Calculated properties

Compound	Symmetry	System	Method	Result
YWN<sub>3</sub>	Pnma	temperature: 300	Boltzmann equation in the hybrid HSE06	Tr(κ<sub>ph</sub>)/3 at 300 K at the HSE06 level 6.85 W/m-K; HSE06 Boltzmann-transport lattice thermal conductivity κ<sub>l</sub> along the poorest-conducting direction at 300 K 4.29 W/m-K; highest-to-lowest directional ratio of lattice thermal conductivity κ<sub>l</sub> at 300 K obtained by solving the BTE with HSE06 2.52; mean phonon Γ/ω (HSE06, 300 K) 1.9 %; ratio of coherences' conductivity κ<sub>C</sub> to total lattice thermal conductivity at 300 K (Boltzmann equation, HSE06) 4.14 %
Co<sub>3</sub>RhO<sub>6</sub>	R3	temperature: 300	Boltzmann equation in the hybrid HSE06	Tr(κ<sub>ph</sub>)/3 at 300 K at the HSE06 level 71.0 W/m-K; HSE06 Boltzmann-transport lattice thermal conductivity κ<sub>l</sub> along the poorest-conducting direction at 300 K 68.42 W/m-K; highest-to-lowest directional ratio of lattice thermal conductivity κ<sub>l</sub> at 300 K obtained by solving the BTE with HSE06 1.11; average phonon broadening relative to mode frequency at 300 K from the BTE with the HSE06 hybrid functional 0.33 %; ratio of coherences' conductivity κ<sub>C</sub> to total lattice thermal conductivity at 300 K (Boltzmann equation, HSE06) 0.17 %
CsCuPTeSe<sub>2</sub>	P2<sub>1</sub>/c	temperature: 300	Boltzmann equation in the hybrid HSE06	Tr(κ<sub>ph</sub>)/3 at 300 K at the HSE06 level 0.25 W/m-K; HSE06 Boltzmann-transport lattice thermal conductivity κ<sub>l</sub> along the poorest-conducting direction at 300 K 0.13 W/m-K; highest-to-lowest directional ratio of lattice thermal conductivity κ<sub>l</sub> at 300 K obtained by solving the BTE with HSE06 3.63; average phonon broadening relative to mode frequency at 300 K from the BTE with the HSE06 hybrid functional 7.40 %; ratio of coherences' conductivity κ<sub>C</sub> to total lattice thermal conductivity at 300 K (Boltzmann equation, HSE06) 39.00 %
RuSeS	P2<sub>1</sub>3	temperature: 300	Boltzmann equation in the hybrid HSE06	Tr(κ<sub>ph</sub>)/3 at 300 K at the HSE06 level 30.9 W/m-K; HSE06 Boltzmann-transport lattice thermal conductivity κ<sub>l</sub> along the poorest-conducting direction at 300 K 30.88 W/m-K; highest-to-lowest directional ratio of lattice thermal conductivity κ<sub>l</sub> at 300 K obtained by solving the BTE with HSE06 1.00; average phonon broadening relative to mode frequency at 300 K from the BTE with the HSE06 hybrid functional 0.23 %; ratio of coherences' conductivity κ<sub>C</sub> to total lattice thermal conductivity at 300 K (Boltzmann equation, HSE06) 0.48 %